Simulation summary

## ZrHfC2 in #123, (110) face, film thickness 9.4 Å
SCAN results
workfunction: 4.09 eV